First-principles data

AuCu3-type Pd₃Y by RPBE -> length of lattice vector a 4.169 angstrom [experiment: a = 4.076 Å (ordered Cu3Au type)]
Ruddlesden-Popper phase Sr₂TiO₄, (001) film at +0.5% biaxial strain, space group I4/mmm, the ideal Ruddlesden-Popper cell's axes a ≤ b by GGA-PBEsol (remark: not checked against measurements) -> length of lattice vector a 3.891 angstrom, lattice parameter b 3.891 angstrom, cell parameter along the c axis 12.457 angstrom, volume per f.u. 94.32 Å3, average M–X–M angle between connected octahedra 180.0 °
wurtzite AlN with Zn on 8.33% of the cation sites and Ti on 8.33% of the cation sites, stress-free, one quasi-random Al40Zn4Ti4N48 cell by r2SCAN meta-GGA (remark: not checked against measurements) -> unit-cell dimension a 3.141 angstrom, unit-cell edge c 4.996 angstrom
Pca2₁ HfO₂, (101) film at -2% biaxial strain by r2SCAN meta-GGA (remark: not checked against measurements) -> unit-cell dimension a 5.244 angstrom, lattice constant b 4.929 angstrom, unit-cell edge c 5.054 angstrom
ZnO:Sr (4.17 cat%), layered hexagonal structure with the layers fixed flat, stress-free, one quasi-random Zn46Sr2O48 cell by r2SCAN+rVV10 (remark: not checked against measurements) -> unit-cell dimension a 3.440 angstrom, unit-cell edge c 4.494 angstrom
rutile TiO2 with 1 Dy for Ti and 1 interstitial H in 8 formula units, lowest arrangement found, stress-free, space group P1, the ideal rutile cell's axes a ≤ b by r2SCAN+rVV10 (remark: not checked against measurements) -> length of lattice vector a 4.634 angstrom, lattice parameter b 4.753 angstrom, cell parameter along the c axis 3.027 angstrom, volume per f.u. 33.29 Å3, maximum angular distortion of the unit cell from 90° 3.1 °
anatase-phase TiO₂ with 4 Al substituted for Ti and 2 O atoms removed in a cell of 16 formula units, lowest arrangement found, stress-free, space group P-1, the ideal anatase cell's axes a ≤ b by DFT-LDA (remark: not checked against measurements; a lower form of the anatase cell exists) -> length of lattice vector a 3.507 angstrom, lattice parameter b 3.772 angstrom, cell parameter along the c axis 9.907 angstrom, volume per f.u. 32.47 Å3, maximum angular distortion of the unit cell from 90° 7.6 °
polar orthorhombic (space group No. 29) Hf₀.₅Zr₀.₅O₂ co-substituted with Y (3.12% of cation sites) and Gd (3.12% of cation sites) plus compensating O-site vacancies (1.56% of O sites), stress-free, one quasi-random Hf15Zr15YGdO63 cell by DFT-LDA (remark: not checked against measurements) -> unit-cell dimension a 5.210 angstrom, lattice constant b 5.013 angstrom, unit-cell edge c 5.043 angstrom
polar o-Hf₀.₅Zr₀.₅O₂ with 6.25% of the cations replaced by Ce, (111) film at 0% biaxial strain, one quasi-random Hf15Zr15Ce2O64 cell by GGA-PBEsol (remark: not checked against measurements) -> unit-cell dimension a 5.255 angstrom, lattice constant b 5.067 angstrom, unit-cell edge c 5.088 angstrom
polar orthorhombic (Pca21) ZrO2 with Ca on 3.12% of the cation sites and compensating vacancies on 1.56% of the O sites, (001) film at +2% biaxial strain, one quasi-random Zr31CaO63 cell by r2SCAN meta-GGA (remark: not checked against measurements) -> unit-cell dimension a 5.394 angstrom, lattice constant b 5.177 angstrom, unit-cell edge c 5.060 angstrom
(Zn, Ta)-codoped GaN in the rocksalt structure (8.33% and 4.17% of cation sites, respectively), stress-free, one quasi-random Ga42Zn4Ta2N48 cell by GGA-PBEsol (remark: not checked against measurements) -> unit-cell dimension a 4.244 angstrom
nitrogen-doped TiO₂ anatase with interstitial hydrogen (1 N in place of O and 1 H_int in 16 formula units), lowest arrangement found, stress-free, space group Pm, the ideal anatase cell's axes a ≤ b by r2SCAN+rVV10 (remark: not checked against measurements) -> length of lattice vector a 3.772 angstrom, lattice parameter b 3.785 angstrom, cell parameter along the c axis 9.540 angstrom, volume per f.u. 34.05 Å3, maximum angular distortion of the unit cell from 90° 0.2 °
Zn/Si co-substituted GaN in the layered hexagonal phase, kept flat, with cation-site fractions of 12.5% and 12.5%, respectively, stress-free, one quasi-random Ga36Zn6Si6N48 cell by GGA-PBEsol (remark: not checked against measurements) -> unit-cell dimension a 3.292 angstrom, unit-cell edge c 4.650 angstrom
SrTiO₃–LaAlO₃ perovskite superlattice with (110) orientation, 2 and 2 cation planes in turn, stress-free, space group P2/m, pseudocubic axes a ≤ b by DFT-LDA (remark: not checked against measurements) -> length of lattice vector a 3.788 angstrom, lattice parameter b 3.816 angstrom, cell parameter along the c axis 3.803 angstrom, volume per f.u. 54.98 Å3, average M–X–M angle between connected octahedra 169.9 °, maximum angular distortion of the unit cell from 90° 0.1 °
anatase TiO₂/SiO₂ (001) superlattice, 3 and 1 cation planes in turn, stress-free, space group C2, the ideal anatase cell's axes a ≤ b by GGA-PBEsol (remark: not checked against measurements) -> length of lattice vector a 3.625 angstrom, lattice parameter b 3.625 angstrom, cell parameter along the c axis 9.673 angstrom, volume per f.u. 31.70 Å3, maximum angular distortion of the unit cell from 90° 2.7 °
Zn-doped polar orthorhombic Hf₀.₅Zr₀.₅O₂ (Pca2₁) with Zn on 3.12% of cation sites and charge-compensating vacancies on 1.56% of O sites, (001) film at 0% biaxial strain, one quasi-random Zr16Hf15ZnO63 cell by DFT-LDA (remark: not checked against measurements) -> unit-cell dimension a 5.190 angstrom, lattice constant b 4.995 angstrom, unit-cell edge c 5.027 angstrom